Computed values

2H-barium nickelate, Br dopant on an O site (BrO), 8.33% Br doping
functional: HSE06
length of lattice vector a: 5.821 angstrom
c: 4.957 angstrom
average nearest-neighbor distance at the 2-coordinate dopant site: 2.607 angstrom
atomic volume change ΔΩ/Ω_0: 10.35 %

AlB₃N₄ [R3m], (112̄0) facet, 4.0 Å slab
functional: PBEsol
ionization potential (IP): 5.32 eV

NbW2Mo3 [Cmmm], neutral Mo-on-W antisite, 36-atom cell
functional: r2SCAN+rVV10
density of states within about 0.4 eV of the Fermi energy: 0.450 states/eV per atom

Ti₈Ta₆Al [R3̄], (0001) facet, 11.2 Å slab
functional: r2SCAN+SOC
remark: doubtful: it includes the strain energy of another functional's geometry
surface energy per unit area: 2.11 J/m²

Sr₂Cu₆As₅ [I4/mmm], neutral Cu-on-As antisite (CuAs) (site 2 of 3), simulation box of 26 atoms
functional: PBEsol
density of states within about 0.4 eV of the Fermi energy: 0.290 states/eV per atom

SrAu₂AgZn₂ [P3̄m1], (101̄0) facet, 15.4 Å slab
functional: LDA
WF: 4.40 eV

PtPd₅GeSi₂ [Amm2], (010) facet, 5.6 Å slab
functional: HSE06
remark: doubtful: it includes the strain energy of another functional's geometry
surface energy per unit area: 1.49 J/m²

Ag₈Cu [P1̄], (001) facet, 12.2 Å slab
functional: r2SCAN
WF: 4.11 eV

BaAuNiF₆ [C2]
functional: PBEsol
atomic volume: 16.6 Å3/atom

Ca₂PbI₆ [P3̄1m], neutral H interstitial defect (Hᵢ), simulation box of 27 atoms
functional: HSE06+D3(BJ)
calculated E_LUMO − E_HOMO: 1.968 eV
net spin magnetization integrated over the cell: 1 μ_B
maximum local spin moment: 0.250 μ_B

HfTaSSe₃ [P3m1], F dopant on a S site (FS), 1 out of 4
functional: r2SCAN+D3(BJ)
length of lattice vector a: 3.588 angstrom
c: 12.28 angstrom
average nearest-neighbor distance at the 3-coordinate dopant site: 2.500 angstrom
atomic volume change ΔΩ/Ω_0: -0.086 %

Sc₂NbZn [P4/mmm], (110) facet, 8.7 Å slab
functional: HSE03
calculated E_g: 0.00 eV

BaMgTe₂O₇ [Ama2], Sr dopant on a Ba site (SrBa), 1 out of 4
functional: r2SCAN
length of lattice vector a: 5.571 angstrom
b: 15.13 angstrom
c: 7.305 angstrom
average nearest-neighbor distance at the 10-coordinate dopant site: 2.829 angstrom
atomic volume change ΔΩ/Ω_0: -1.351 %

L12 TiPt₃, Co dopant on a Pt site (CoPt), 1 out of 24
functional: PBEsol
density of states within about 0.4 eV of the Fermi energy: 0.627 states/eV per atom

Ni₃AuZn₂ [P4/mmm]
functional: r2SCAN
formation enthalpy: -0.13 eV per atom

AuAgCuIn₃ [C2/m], (110) facet, 4.7 Å slab
functional: PBEsol
surface energy per unit area: 0.68 J/m²

Cd3Se2Te [Fdd2], As substituting for Se (site 2 of 3), 1 in 8
functional: PET-OMat-S (machine-learned potential)
substitutional energy: 1.65 eV

RuNi₂Al₃ [P4/mmm], (101) facet, 8.4 Å slab
functional: PBEsol
calculated E_g: 0.00 eV

V₅Cr [P6₃/mmc]
functional: SevenNet-0 (machine-learned potential)
atomic volume: 13.4 Å3/atom

MnFeCo2As2 [Pmc21]
functional: r2SCAN
length of lattice vector a: 3.669 angstrom
b: 6.826 angstrom
c: 6.176 angstrom
crystal density: 8.128 g/cm³
mean nearest-neighbor separation: 2.372 angstrom
average bond length from Mn to its 15 closest atoms: 2.831 angstrom

Cr3Si-type triniobium aluminide, Au dopant on a Nb site (AuNb), 1 out of 24
functional: PBEsol
density of states within about 0.4 eV of the Fermi energy: 1.044 states/eV per atom

Ga₂V₂O₇ [C2/m], (010) facet, 8.5 Å slab
functional: LDA
net magnetic moment μ: 0.18 μ_B/atom

TaCo2 [Fd-3m]
functional: PBEsol+DMFT
largest long-lived d-shell local moment in the paramagnetic state: 0.228 μ_B
largest instantaneous d-shell magnetic moment: 1.477 μ_B

VNb₂TaO₈ [Imm2]
functional: r2SCAN
remark: not the ground state
length of lattice vector a: 6.708 angstrom
b: 6.761 angstrom
c: 6.112 angstrom
crystal density: 6.538 g/cm³
mean nearest-neighbor separation: 1.996 angstrom
minimum atomic pair distance r_min: 1.959 angstrom

Ga₂Al₃Sb₄P [Cm]
functional: PBEsol
formation enthalpy: -0.16 eV per atom

In8P6AsSb [Pm], neutral Sb-on-In antisite (site 3 of 8), 32-atom cell
functional: HSE06
calculated largest gap near E_F: 0.235 eV
calculated E_LUMO − E_HOMO: 0.235 eV

SrAu2SnSe4 [I222], (010) surface, 15.8 Å film
functional: HSE06
calculated E_g: 1.84 eV

Ga₅P₂As₂Sb [C2], (100) facet, 13.4 Å slab
functional: HISS
conduction band minimum below the vacuum level: 3.58 eV

LiMgCl₂Br [P2₁/m], (010) facet, 5.6 Å slab
functional: r2SCAN+D3(BJ)
conduction band minimum below the vacuum level: 2.11 eV

CoNiSi [Pnma], Mo dopant on a Co site (MoCo), 12.5% Mo doping
functional: WC
density of states within about 0.4 eV of the Fermi energy: 0.843 states/eV per atom

Pd₆Sn₂P [P31m]
functional: HISS
density of states within about 0.4 eV of the Fermi energy: 0.208 states/eV per atom

Zr₂TaNbN₄ [P3m1]
functional: PBEsol+DMFT
largest long-lived d-shell local moment in the paramagnetic state: 0.070 μ_B
largest instantaneous d-shell magnetic moment: 1.575 μ_B